{"formula": "Pt5NiSi3", "sg": "#38", "case": "(010) face, film 16.9 angstroms in thickness", "xc": "r²SCAN", "density of states N(E) averaged over approximately E_F ± 0.2 eV [states/eV per atom]": 0.222}
{"formula": "AgCu2Sn", "sg": "#63", "case": "(001) face, film 6.6 angstroms in thickness", "xc": "r²SCAN", "remark": "doubtful", "density of states N(E) averaged over approximately E_F ± 0.2 eV [states/eV per atom]": 0.392}